DFT results

gas-phase abstraction Ir(EtCp)(cod) + CH3 → Ir(cyclo[C(CH2CH2)CHCHCHCH])(cod) + CH4, cod: 1,5-cyclooctadiene by transition-state theory with Eckart tunneling on ωB97M-V//ωB97X-D3(BJ) (remark: not checked against measurements) => log₁₀ reaction probability per collision (100 °C, high-pressure limit) -11.0, log₁₀ reaction probability per collision (200 °C, high-pressure limit) -9.9, log₁₀ reaction probability per collision (300 °C, high-pressure limit) -9.0, log₁₀ reaction probability per collision (400 °C, high-pressure limit) -8.3
the gas-phase oxidative addition Ir(acac)(cod) + HCl → IrH(acac)(cod)Cl, acac: acetylacetonate, cod: 1,5-cyclooctadiene by transition-state theory with Eckart tunneling on ωB97M-V//ωB97X-D3(BJ) (remark: this method missed its lab check on rates; may be far slower at low pressure) => log₁₀ reaction probability per collision (100 °C, high-pressure limit) -9.4, log₁₀ reaction probability per collision (200 °C, high-pressure limit) -8.4, log₁₀ reaction probability per collision (300 °C, high-pressure limit) -7.6, log₁₀ reaction probability per collision (400 °C, high-pressure limit) -7.1
TiN(100) (clean surface), reaction RuO4 → RuO3* + O* at a full inhibitor layer of thiophene (bound by thiophene → C4H3S* + ½ H2; 3.9 per nm²), less one molecule per cell,, 1.78 nm² supercell, gas pressure 10 Pa by transition-state theory on rev-vdW-DF2//r²SCAN+rVV10 (remark: not checked against measurements; an unconfirmed saddle; its electronic state is in doubt; other bonds change too; with estimated vibrations) => log10 of the fraction of impinging molecules that react at 250 °C 0.0
gas-phase reaction Si(CH3)3(N(CH3)2) + Si(NH2)(OSiH3)3 → Si(CH3)3(NHSi(OSiH3)3) + HN(CH3)2, second reactant: a molecular model of an amino group on oxide; surface modeled: silicon oxynitride by transition-state theory with Eckart tunneling on ωB97M-V//ωB97X-D3(BJ) (remark: not checked against measurements) => log₁₀ reaction probability per collision (100 °C, high-pressure limit) -22.5, log₁₀ reaction probability per collision (200 °C, high-pressure limit) -19.5, log₁₀ reaction probability per collision (300 °C, high-pressure limit) -17.6, log₁₀ reaction probability per collision (400 °C, high-pressure limit) -16.2
clean Mo(110), reaction Mo(C6H6)2 → C12H11Mo* + H* (by C-H scission) at a full inhibitor layer of aniline (bound by aniline → C6H6N* + ½ H2; 2.6 per nm²), less one molecule per cell,, 1.54 nm² supercell, gas pressure 10 Pa by transition-state theory on rev-vdW-DF2//r²SCAN+rVV10 (remark: not checked against measurements; a structure isn't fully relaxed; with estimated vibrations) => log10 of the fraction of impinging molecules that react at 250 °C 0.0
amorphous TiO2 film surface with an areal OH density of 4.1/nm², reaction [C4H9S]* + MoO2Cl2 → Cl* + [C4H9S]MoO2Cl at a full inhibitor layer of butanethiol (bound by BuSH + OH* → C4H9S* + H2O; 2.7 per nm²), 1.46 nm² supercell, gas pressure 10 Pa by transition-state theory on ωB97M-V//r²SCAN+rVV10 (remark: not checked against measurements; no saddle was found; one patch of a glass that a learned potential made; the products lie above the transition state; with estimated vibrations) => log10 of the fraction of impinging molecules that react at 400 °C -0.4
addition channel of the gas-phase MoO2Br2 + NH3 reaction leading to Mo(NH2O)(OH)Br2 by transition-state theory with Eckart tunneling on ωB97M-V//ωB97X-D3(BJ) (remark: not checked against measurements; part of the path wasn't followed, so the barrier may be higher; needs a change of spin, so may be far slower; may be far slower at low pressure) => log_10 P_r (reaction probability per collision, triplet path, HPL, 100 °C) -41.6, log_10 P_r (reaction probability per collision, triplet path, HPL, 200 °C) -33.8, log_10 P_r (reaction probability per collision, triplet path, HPL, 300 °C) -28.7, log_10 P_r (reaction probability per collision, triplet path, HPL, 400 °C) -25.1
gas-phase reaction Si(CH3)3(NHSi(CH3)3) + C6H5OH → Si(CH3)3(OC6H5) + Si(CH3)3(NH2), second reactant: a molecular model of a phenolic hydroxyl; surface modeled: an oxidised carbon mask, or a resist by transition-state theory with Eckart tunneling on ωB97M-V//ωB97X-D3(BJ) (remark: not checked against measurements; part of the path wasn't followed, so the barrier may be higher) => log₁₀ reaction probability per collision (100 °C, high-pressure limit) -18.2, log₁₀ reaction probability per collision (200 °C, high-pressure limit) -15.9, log₁₀ reaction probability per collision (300 °C, high-pressure limit) -14.5, log₁₀ reaction probability per collision (400 °C, high-pressure limit) -13.4
gas-phase ligand exchange NiCp2 + AlH3 → NiHCp + AlH2Cp by transition-state theory with Eckart tunneling on ωB97M-V//ωB97X-D3(BJ) (remark: not checked against measurements; in ωB97M-V at 300 °C it's limited by the products' separation, so only an upper bound; overstated, as the saddle lies below the reactants) => log₁₀ reaction probability per collision (100 °C, high-pressure limit) -8.8, log₁₀ reaction probability per collision (200 °C, high-pressure limit) -6.4, log₁₀ reaction probability per collision (300 °C, high-pressure limit) -4.8, log₁₀ reaction probability per collision (400 °C, high-pressure limit) -4.1
amorphous Si3N4 with 4.3 NH2 and 4.3 NH per nm², reaction [C6H5S]* + Ru(tmm)(CO)3 → [C6H5S]Ru(tmm)(CO)2* + CO (Ru(tmm)(CO)3 = tricarbonyl(trimethylenemethane)ruthenium) at a full inhibitor layer of benzenethiol (bound by PhSH + NH2* → C6H5S* + NH3; 3.4 per nm²), less one molecule per cell,, 1.16 nm² cell, gas at 10 Pa by transition-state theory on optB88-vdW//r²SCAN+rVV10 (remark: not checked against measurements; its edge-sharing tetrahedra may be unusually reactive; no saddle was found; one patch of a glass that a learned potential made; the products lie above the transition state; the slab has a lower form; with estimated vibrations) => log10 of the fraction of impinging molecules that react at 250 °C -17.7
bare W(110), reaction Mo(PhEt)2 → C16H19Mo* + H* (by C-H scission; Mo(PhEt)2 = bis(ethylbenzene)molybdenum) at a full inhibitor layer of aniline (bound by aniline → C6H6N* + ½ H2; 2.0 per nm²), 1.48 nm² cell, gas at 10 Pa by transition-state theory on optB88-vdW//r²SCAN+rVV10 (remark: not checked against measurements; a structure isn't fully relaxed; with estimated vibrations) => log10 of the fraction of impinging molecules that react at 250 °C 0.0
clean Ru(0001), reaction RuO4 → RuO3* + O* at a full inhibitor layer of benzenethiol (bound by PhSH → C6H5* + S* + ½ H2; 1.9 per nm²), 1.57 nm² supercell, gas pressure 10 Pa by transition-state theory on optB88-vdW//r²SCAN+rVV10 (remark: not checked against measurements; with estimated vibrations) => log10 of the fraction of impinging molecules that react at 250 °C 0.0
gas-phase reaction Mo(MeCp)(CO)(NO) + Si(OH)2(OSiH3)2 → MoH(OSi(OH)(OSiH3)2)(MeCp)(CO)(NO), second reactant: a molecular model of a geminal silanol; surface modeled: silica by transition-state theory with Eckart tunneling on ωB97M-V//ωB97X-D3(BJ) (remark: not checked against measurements; overstated, as the saddle lies below the reactants) => log₁₀ reaction probability per collision (100 °C, high-pressure limit) -4.4, log₁₀ reaction probability per collision (200 °C, high-pressure limit) -5.2, log₁₀ reaction probability per collision (300 °C, high-pressure limit) -5.7, log₁₀ reaction probability per collision (400 °C, high-pressure limit) -6.0
amorphous Al2O3 with 7.2 OH per nm², reaction O-H* + Hf(NEtMe)4 → O-Hf(NEtMe)3* + HNEtMe (Hf(NEtMe)4 = tetrakis(ethylmethylamido)hafnium), 2.22 nm² cell, gas at 10 Pa by transition-state theory on r²SCAN+rVV10 (remark: this method missed its lab check on sticking probabilities; an upper limit; no saddle was found; one patch of a glass that a learned potential made; the slab has a lower form; with estimated vibrations) => log10 of the fraction of impinging molecules that react at 250 °C 0.0
the gas-phase silylation Pt(CH3)2(CO)2 + SiH4 → Pt(SiH3)(CH3)(CO)2 + CH4 by transition-state theory with Eckart tunneling on ωB97M-V//ωB97X-D3(BJ) (remark: not checked against measurements) => log₁₀ reaction probability per collision (100 °C, high-pressure limit) -17.6, log₁₀ reaction probability per collision (200 °C, high-pressure limit) -14.8, log₁₀ reaction probability per collision (300 °C, high-pressure limit) -13.0, log₁₀ reaction probability per collision (400 °C, high-pressure limit) -11.7
amorphous SiO2 with 4.1 OH per nm², reaction [C4H9O3P]H* + Hf(NEtMe)4 → [C4H9O3P]Hf(NEtMe)3* + HNEtMe (Hf(NEtMe)4 = tetrakis(ethylmethylamido)hafnium) at a full inhibitor layer of butylphosphonic acid (bound by BuPO3H2 + OH* → PC4H10O3* + H2O; 3.4 per nm²), less one molecule per cell,, 1.45 nm² cell, gas at 10 Pa by transition-state theory on r²SCAN+rVV10 (remark: not checked against measurements; an upper limit; one patch of a glass that a learned potential made; the slab has a lower form; with estimated vibrations) => log10 of the fraction of impinging molecules that react at 250 °C 0.0